First-principles data

orthorhombic Sc₂ZrN₃ [Immm, #71]
functional: PBEsol
bulk modulus: 233 GPa